Q: What does HSE06 give for the (100) surface of Pd3S in Cmcm (3.7 Å film) (remark: doubtful)?
A: The work function Φ is 4.38 eV.

Q: What does PBEsol give for a (11$\bar{2}$0) slab of ordered K$_{1.5}$Na$_{1.5}$Bi in #156 (8.4 Å film) (remark: doubtful)?
A: The work function Φ is 2.80 eV.

Task: estimate the HSE06 result for a (110) slab of ordered CoNiGe$_{0.5}$Si$_{1.5}$ in #42 (4.4 Å film) (remark: doubtful).
Answer: work function Φ 4.75 eV

Task: estimate the HSE06 result for a (001) slab of BiZr in #198 (5.8 Å film) (remark: doubtful).
Answer: work function Φ 4.42 eV

Task: estimate the r2SCAN result for the (110) surface of LaScAl2 in P4/mmm (7.5 Å film).
Answer: work function Φ 3.37 eV

Task: estimate the HSE06 result for a (0001) slab of IrSr$_{3}$N$_{3}$ in #176 (10.5 Å film).
Answer: work function Φ 2.86 eV

Q: What does PBEsol give for a (10$\bar{1}$0) slab of SnSc$_{2}$N in #194 (14.1 Å film)?
A: The work function Φ is 3.27 eV.

Task: estimate the LDA result for a (11$\bar{2}$0) slab of Sc$_{2}$SiSe in #166 (11.3 Å film).
Answer: work function Φ 4.14 eV